Simulation summary

| crystal | space group | system | method | result |
|---|---|---|---|---|
| Rb₂Li₂ZrSe₄ | C222, no. 21 | same cell size and shape as Rb₂Li₂ZrTe₄ | DFT (PBEsol) | mean distance to the nearest neighbour 2.839 Å; mean distance from the Se site to its 3 nearest neighbours 2.662 Å |
| Cd₃Zn₄S₃Se₄ | R3m, no. 160 | - | MACE-MPA-0 (machine-learned potential) | volume 20 Å³/atom |
| UMo4Al8 | I4/mmm | - | DFT (PBEsol) | density 6.438 g/cm³; mean distance to the nearest neighbour 2.707 Å; lattice constant a 9.056 Å; lattice constant c 5.269 Å; mean distance from the Mo site to its 10 nearest neighbours 2.682 Å |
| Pd₄Si | P4/nmm, no. 129 | shear strain of +2.4% between the [100] and [001] directions | r2SCAN meta-GGA | mean distance to the nearest neighbour 2.473 Å; shortest distance from Pd to its first shell of neighbours 2.367 Å; longest distance from Pd to its first shell of neighbours 2.858 Å |
| SrZrTeO₆ | P312, no. 149 | - | DFT (PBEsol) | mean electron mass 0.55 m_e |
| V₃Cr₄ | R3̄, no. 148 | pressurized to 7.5 GPa | DFT (PBEsol) | volume 11 Å³/atom |
| Sb2Se2Te | R-3m | at 2 GPa | DFT-LDA | computed smallest direct gap 0.177 eV |
| HfMo2C2 | R-3m | - | DFT (PBEsol) | density of states within about 0.2 eV of the Fermi level 0.538 states/eV per atom |